Within r2SCAN, an O atom (bonded to 1 In, 2 Ga and 1 Zn at 1.88 to 2.41 Å) in a-InGaZnO4 cooled at a rate of 3 × 10¹² K/s (undefected host, quenched structure no. 8) (remark: such values missed their lab check; a learned potential made the glass) is found to have an oxygen-17 quadrupolar coupling C_Q of 4.17 MHz and a ηQ of 0.31.
Within LAK on r2SCAN geometries, an O atom (bonded to 1 Ga and 3 Zn at 1.90 to 2.08 Å) in non-crystalline In–Ga–Zn oxide with [In]:[Ga]:[Zn] = 1:1:2 (undefected host, quenched structure no. 2) (remark: such values missed their lab check; a learned potential made the glass) is found to have an oxygen-17 quadrupolar coupling C_Q of -1.37 MHz.
Within r2SCAN, an O atom (bonded to 1 In and 3 Zn; 2.49 Å from the defect) at interstitial H (charge -1; as H on metal; nearest metals Zn at 1.6 Å, Zn at 1.8 Å, Zn at 1.8 Å, Zn at 2.5 Å and Zn at 3.3 Å) in amorphous In-Zn oxide (In:Zn = 1:3) (remark: such values missed their lab check; a learned potential made the glass; usually not the lowest form at this charge) is found to have an oxygen-17 quadrupolar coupling C_Q of -3.29 MHz and a ηQ of 0.59.
An O atom (bonded to 1 In and 2 Ga; 3.36 Å from the defect) at an O vacancy holding one H (charge -1; as H on metal; the missing O was bonded to 1 In and 2 Ga; nearest metals Ga at 1.8 Å, In at 2.1 Å, Ga at 2.7 Å, In at 3.2 Å and Zn at 3.3 Å) in non-crystalline In–Ga–Zn oxide with [In]:[Ga]:[Zn] = 2:1:1 was studied in HSE06 on r2SCAN geometries (remark: such values missed their lab check; a learned potential made the glass; it may ionize in a larger cell; metals trap two of the electrons, and in HSE06 such forms are almost never as stable as charge +1; includes a lasting rearrangement of the glass), where its oxygen-17 quadrupolar coupling C_Q equals 5.07 MHz.
Within HSE06 on r2SCAN geometries, an O atom (bonded to 3 In; 3.27 Å from the defect) at interstitial H (charge -1; as a hydroxyl; nearest metals In at 2.7 Å, In at 2.7 Å, In at 2.7 Å, Ga at 2.8 Å and In at 3.2 Å) in In-Ga-O in the amorphous phase (In:Ga at. ratio 3:1) (remark: such values missed their lab check; a learned potential made the glass; metals trap two of the electrons, and in HSE06 such forms are almost never as stable as charge +1; includes a lasting rearrangement of the glass) is found to have an oxygen-17 quadrupolar coupling C_Q of -2.33 MHz.
An O atom (bonded to 4 Ga; to 3 Ga without the defect; 3.86 Å from the defect) at an O vacancy (charge +2; the missing O was bonded to 3 Ga; nearest metals Ga at 1.7 Å, Ga at 2.0 Å, Ga at 2.0 Å, Ga at 3.0 Å and Ga at 3.5 Å) in a-Ga2O3 was studied in HSE06 on r2SCAN geometries (remark: such values missed their lab check; a learned potential made the glass; includes a lasting rearrangement of the glass), where its oxygen-17 quadrupolar coupling C_Q equals -3.24 MHz.